Simulation summary

BaAg2Ge2 [I4/mmm, No. 139] | r2SCAN | color coordinate L* 71 | CIELAB red-green coordinate a* -1 | b* value 0.00 | colour coordinate C* (CIELAB) 1
Sr2Pd2GaAl [Ibam, No. 72] | r2SCAN | occupation n_4d per Pd atom 9.5 | EF-referenced center of mass of the occupied Pd 4d partial DOS -3.36 eV | occupation n_4s per Ga atom 1.4 | EF-referenced center of mass of the occupied Ga 4s partial DOS -6.16 eV | occupation n_4p per Ga atom 2.3 | EF-referenced center of mass of the occupied Ga 4p partial DOS -2.79 eV